Within PBE0-1/3, a Cr_Fe center in LiLa2FeO6 (No. 148) (on 1 of 4 sublattice sites) (remark: not the ground state) is found to have a calculated widest gap near the Fermi level of 3.824 eV, a calculated gap between filled and empty levels of 3.824 eV, a net spin moment of the cell of 10 μB and a largest spin moment on one atom of 2.852 μB.
Sr15TaO16 (No. 229) was studied in DFT (PBEsol), where its calculated widest gap near the Fermi level equals 2.873 eV and its calculated gap between filled and empty levels equals 0.000 eV.